Calculated properties

Task: estimate the rev-vdW-DF2 result for the reaction CH2CHCHCH* + O* → CH2CHCCH* + OH* on Ru(10-15) (remark: this method missed its lab check).
Answer: activation barrier from reactants adsorbed at infinite separation 1.55 eV

Task: estimate the rev-vdW-DF2 result for MoO2Br2* + SiH3* → MoO2Br* + SiH3Br* on Mo(111) (remark: this method missed its lab check; only an estimate, as no saddle converged).
Answer: activation barrier from reactants adsorbed at infinite separation 2.22 eV

Task: estimate the optB88-vdW//rev-vdW-DF2 result for the surface step CH3C(O)O* + O* → CH2C(O)O* + OH* on the (111) face of iridium (remark: the same calculation in rev-vdW-DF2 missed its lab check).
Answer: activation barrier from reactants adsorbed at infinite separation 1.76 eV

Task: estimate the optB88-vdW//rev-vdW-DF2 result for the surface step CH2C(O)O* + O* → CHC(O)O* + OH* on the (211) face of rhodium (remark: the same calculation in rev-vdW-DF2 missed its lab check).
Answer: activation barrier from reactants adsorbed at infinite separation 1.52 eV